DFT results

Compound & Symmetry & Case & Theory & 4-phonon to total scattering rate ratio τ$_{4ph}$⁻¹/τ$_{tot}$⁻¹ for heat-carrying modes (phonon BTE, r2SCAN+U, 300 K) [%] & r2SCAN+U BTE phonon MFP at 50% thermal conductivity accumulation at 300 K [nm] \\
\hline
nickel manganese oxide (NiMnO$_2$) & R$\bar{3}$m & temperature: 300 & r2SCAN+U & 8.2 & 54.9 \\